crystal	space group	system	method	remark	result	expt.
Sr2BiNbO6	I4/m	-	MACE-MPA-0 (machine-learned potential)	-	frequency of the lowest Γ-point optical mode (negative values denote imaginary frequencies) -113.0 cm^-1	-
Mo3Ag	P2/m	-	EAM (force field)	-	frequency of the lowest Γ-point optical mode (negative values denote imaginary frequencies) 88.99 cm^-1	-
rhombohedral Ni3S2	-	+3% biaxial strain in the (0001) plane, other dimensions held	MACE-MPA-0 (machine-learned potential)	-	frequency of the lowest Γ-point optical mode (negative values denote imaginary frequencies) 123.2 cm^-1	-
wurtzite HgTe	-	+1.2% biaxial strain in the (11-20) plane	BLYP	-	frequency of the lowest Γ-point optical mode (negative values denote imaginary frequencies) 19.36 cm^-1	-
rutile GeO2	-	at 3 GPa	vdW-DF-cx	doubtful: the differences between the cells may be largely numerical noise or rounding	frequency of the lowest Γ-point optical mode (negative values denote imaginary frequencies) 60.47 cm^-1	-
alpha-quartz SiO2	P3221	+2.4% biaxial strain in the (0001) plane, other dimensions held	PBEsol	-	frequency of the lowest Γ-point optical mode (negative values denote imaginary frequencies) 101.6 cm^-1; orientationally averaged electronic relative permittivity ε_r,∞ 2.416; long-wavelength index of refraction (isotropic average) 1.554; birefringence (n_e − n_o) 0.002	unstrained SiO2 (quartz, P3121): refractive index 1.553 (at 589.3 nm, 293 K), size of the birefringence 0.009 (amethyst quartz); unstrained SiO2 (α-quartz, P3121): electronic permittivity 2.4
PbSi5Ge6	C2	-	r²SCAN	-	frequency of the lowest Γ-point optical mode (negative values denote imaginary frequencies) 65.16 cm^-1	-
HgSO4	F-43m	-	WC	-	frequency of the lowest Γ-point optical mode (negative values denote imaginary frequencies) -153.7 cm^-1	-